First-principles data

* C38H32F2N2Si2 [P-1]: r2SCAN+rVV10 energy separation ΔE to the next valence band 0.04 eV
* CsAg2AsO4 [I-42m]: r2SCAN meta-GGA energy separation ΔE to the next valence band 0.55 eV
* C16H13NO2S [Cc]: r2SCAN+rVV10 energy separation ΔE to the next valence band 0.00 eV
* K2AcBiS4 [P2/m]: r2SCAN+rVV10 energy separation ΔE to the next valence band 0.35 eV